Computed values

## 2H-MoS2 (P63/mmc), Zr on Mo's site
r2SCAN+rVV10 with HSE06 band edges results
remark: less sure for a partly filled d or f shell
(0/−) CTL above the VBM: 0.37 eV
(0/−) CTL below the CBM: 1.10 eV
(−/2−) CTL above the VBM: 0.79 eV
(−/2−) CTL below the CBM: 0.69 eV

## O atom elimination from InOF upon gas-phase electron capture to leave the InF⁻ anion
r2SCAN-D4//ωB97X-D3(BJ) results
remark: not checked against measurements
thermochemical threshold E_th(0 K): 1.86 eV

## shorted parallel-plate capacitor made of (0001)-oriented WZ Al0.67Sc0.33N and (111)-oriented, titanium-terminated TiC electrodes, 8 cation planes thick, ordered alloy with zigzag chains of the rarer cation, rock-salt TiC strained to fit the film, abrupt single-domain model
RPBE on r2SCAN+rVV10 geometries results
remark: the same calculation in HSE06 missed its lab check; the electrode is strained by up to 7.1%; a band edge is near the Fermi level in r2SCAN+rVV10, so carriers may spill into the film
electron injection barrier at the electrode from which the polarization points away: 0.56 eV
φ_Bn at the interface where P points from the film into the electrode: 0.16 eV
Φ_p (P pointing away from the interface): 2.31 eV
depth of the valence-band maximum below the electrode Fermi level (P toward the interface): 2.71 eV

## a-InGaZnO4 model prepared by cooling at 3 K/ps, O atom (bonded to 1 In and 3 Zn; 3.65 Å from the defect) at interstitial H (charge +1; as a hydroxyl; nearest metals Ga at 2.5 Å, Zn at 2.7 Å, Zn at 2.7 Å, In at 2.8 Å and Zn at 2.8 Å)
HSE06 on r2SCAN geometries results
remark: such values missed their lab check; a learned potential made the glass
¹⁷O quadrupole coupling C_Q (eQV_zz/h): -1.85 MHz

## C2H5* → CH3CH* + H* on Rh(111)
r2SCAN+rVV10//rev-vdW-DF2 results
remark: not checked against measurements; the slab's lower magnetic state isn't used
reaction energy for separately adsorbed reactants and products: -0.46 eV

## gaseous GeF, name: fluorogermylidyne radical
binary-encounter-Bethe (BEB) theory on Hartree-Fock orbitals with an ωB97M-V threshold results
maximum total electron-impact ionization cross section: 4.47 Å²

## gaseous FeF2(CO)3, name: tricarbonyldifluoroiron
ωB97M-V//ωB97X-D3(BJ) results
remark: a ground state's spin is unsure; spin-contaminated
anion energy change on optimisation from the neutral molecule's geometry: -1.36 eV

## a-GaZnO (Ga:Zn = 5:1), Ga atom (neighbours O at 1.86, 1.88 and 1.88 Å; H at 1.71 Å; nearest metal Ga at 2.74 Å; 1.57 Å from the defect) at an O vacancy holding one H (charge 0; as H on metal; the missing O was bonded to 3 Ga; nearest metals Ga at 1.6 Å, Ga at 1.8 Å, Ga at 2.0 Å, Ga at 3.5 Å and Ga at 3.5 Å)
LAK on r2SCAN geometries results
remark: not checked against measurements; a learned potential made the glass; the structure isn't a minimum in HSE06; the isotropic part lacks core polarization; this form is never the stable one in HSE06
Ga-69 isotropic HFCC: 310 MHz
smallest-magnitude principal value of the ⁶⁹Ga hyperfine tensor: 271 MHz
intermediate-magnitude principal value of the ⁶⁹Ga hyperfine tensor: 272 MHz
principal ⁶⁹Ga hyperfine coupling constant of largest magnitude: 385 MHz

## intermetallic LiAg2Al (Fm-3m)
RPBE results
remark: not checked against measurements
λ_e-ph: 0.312
transport electron-phonon coupling constant λ_tr: 0.311
logarithmically averaged phonon energy ħω_log: 14.5 meV

## reaction Nb(N(CH3)2)5(g) + 2 SiCl4(g) + 3/2 H2(g) → NbSi2(s) + 5 HCN(g) + 5 CH4(g) + 8 HCl(g)
ωB97M-V with measured sublimation enthalpies and rev-vdW-DF2's formation energy of the solid results
remark: this method missed its lab check
enthalpy change of the reaction at 298 K: 8.74 eV

## polar o-HfO2 with 3.12% of the cations replaced by Ca and 1.56% of the O sites left vacant as compensation, clamped to the polar phase's (111) plane at -3% biaxial strain, in its own lowest orientation, one quasi-random Hf31CaO63 cell
r²SCAN results
remark: not checked against measurements
energy relative to the polar orthorhombic Pca2_1 film: -0.5 meV per formula unit

## Cu (Fm-3m), [011]-oriented step edge on the (100) face, unreconstructed, one layer high, from the vicinal (7 -1 1) surface with terraces 8.8 Å wide
r2SCAN+rVV10 on rescaled PBEsol geometries results
remark: this method missed its lab check
step energy per repeat unit along the edge: 178 meV
formation energy per unit length of step edge: 70.6 meV/Å

## Ga- and Ta-codoped o-Hf0.5Zr0.5O2 (Pca2₁), Ga at 6.25% and Ta at 6.25% of the cation sublattice, stress-free, one quasi-random Hf14Zr14Ga2Ta2O64 cell
HSE06 results
remark: not checked against measurements
average high-frequency dielectric constant ε_∞: 4.56

## titanium–lead neutral-atom pair in isolation, lowest electronic state found, spin-unrestricted
scalar-relativistic MP2 results
remark: unlike r2SCAN's
N↑ − N↓ at 1.5 Å separation: 0.00
N↑ − N↓ at 1.8 Å separation: 0.00
N↑ − N↓ at 2 Å separation: 0.00
N↑ − N↓ at 2.2 Å separation: 2

## gaseous V(OH)4
PBE0-D3(BJ) results
molecular dipole: 2.14 D
HOMO energy, E_HOMO: -6.89 eV
theoretical H-L gap: 4.70 eV
ZPE: 142.4 kJ mol⁻¹
S°_298: 359 J/(mol K)
harmonic wavenumber of the strongest infrared band: 3882 cm-1

## a-InGaZnO (In:Ga:Zn = 4:1:1), In atom (bonded to 6 O at 2.08 to 2.33 Å), defect-free, quenched sample 1
LAK on r2SCAN geometries results
remark: such values missed their lab check, which had only other elements; a learned potential made the glass
nuclear quadrupole interaction constant C_Q(¹¹⁵In): -186 MHz